Simulation summary

Within DFT-LDA, ZnLiKTe2 (space group I-4m2) (remark: doubtful) is found to have a hole mass (harmonic mean over directions) of 0.632 m_e.
Within HLE17, AgBa2SbO6 (space group I4/m) (-2.4% uniaxial strain along [001]) is found to have a hole mass (harmonic mean over directions) of 2.051 m_e.
C3H6N8 (space group P-1) was studied in DFT-LDA, where its hole mass (harmonic mean over directions) equals 2.708 m_e.
Within DFT-LDA, C5H9NO6S (space group P-1) (-1.5% uniaxial strain along [001]) (remark: doubtful) is found to have a hole mass (harmonic mean over directions) of 6.882 m_e.
Within DFT (PBEsol), YScIn2N4 (space group R3m) (+1% biaxial strain in the (0001) plane) is found to have a hole mass (harmonic mean over directions) of 0.418 m_e, an energy relative to the unstrained cell of 3.084 meV/atom and a mean in-plane stress, positive in tension of 3.892 GPa.
double perovskite NbAlSr2O6 (+0.75% biaxial strain in the (111) plane) was studied in BEEF-vdW, where its hole mass (harmonic mean over directions) equals 1.202 m_e.
Tl2ScLuSe4 (space group P2/m) was studied in WC, where its hole mass (harmonic mean over directions) equals 0.223 m_e.
orthorhombic perovskite TiMgO3 was studied in DFT (PBEsol), where its hole mass (harmonic mean over directions) equals 0.705 m_e and its median energy of the optical transitions equals 5.156 eV.
Within r2SCAN meta-GGA, Ti2Pt2InSb (space group I-42d) is found to have a hole mass (harmonic mean over directions) of 0.750 m_e.
Within r2SCAN meta-GGA, Na2PtC6N6 (space group P-31m) (remark: doubtful) is found to have a hole mass (harmonic mean over directions) of 3.117 m_e.
Within PBEsol+D3, C6H6BrN (space group P21/m) (remark: doubtful) is found to have a hole mass (harmonic mean over directions) of 5.138 m_e.
Within r2SCAN+rVV10, RbLi2BrCl2 (space group Immm) (remark: doubtful) is found to have a hole mass (harmonic mean over directions) of 1.460 m_e.